DFT results

| Compound | Space group | System | Functional | Remark | ZPL of the conduction-band-to-defect transition (initial charge state +2) [eV] | Relaxation energy E_rel (electron capture, initial charge +2) [eV] | ⟨ħω⟩ (e⁻ capture, initial q = +2) [meV] | Lower-bound Huang-Rhys factor for capture of an electron by the defect with charge +2 | Configuration-coordinate crossing-point barrier for electron capture by the +2 charge state [eV] | Free-to-bound emission peak (radiative electron capture, initial q = +2) [eV] |
|---|---|---|---|---|---|---|---|---|---|---|
| Li4SrP2 | R-3m | P vacancy | r2SCAN with HSE06 band edges | further charges may be stable | 1.12 | 0.35 | 41 | 8.7 | 0.42 | 0.77 |